Calculated properties

formula; case; functional; remark; result
amorphous In2O3; one H2 molecule; PBE0-D3(BJ) on r²SCAN+rVV10 geometries; "not checked against measurements; a learned potential made the glass; for the intact gas, which may also react with the glass; in some cells a lower path may be missing, or the barrier is only a lower bound for its path"; "barrier to permeation (highest point of the easiest path through the glass, relative to the free gas, median over 5 cells) 1.89 eV; barrier to diffusion (highest point of the easiest path through the glass, relative to the lowest site, median over 5 cells) 1.81 eV"
amorphous phase of ZnSnO3; one H2 molecule, closest guest–host pair H···Zn at 1.87 Å, in one cell's bottleneck centred 1.38 Å from the nearest atom of the glass without the guest; r²SCAN+rVV10; "not checked against measurements; a learned potential made the glass; bonds of the glass change; for the intact gas, which may also react with the glass; the gas reacts beyond the saddle; the energy may include a settling of the glass"; "barrier to permeation (highest point of the easiest path through the glass, relative to the free gas) 1.61 eV; barrier to diffusion (highest point of the easiest path through the glass, relative to the lowest site) 1.35 eV; zero-point correction to the barrier to permeation 0.16 eV"